First-principles data

[r²SCAN+rVV10 with HSE06 band edges] Cu3Al(001) [Pmmn] contact to NaMgF3(010) [Pnma] (remark: this method failed a lab check: a barrier's change between two metals on one substrate): electron barrier = 3.12 eV, hole barrier = 6.49 eV